- La₄P₃Sb in Cmmm: PBEsol formation energy per atom -1.4 eV atom⁻¹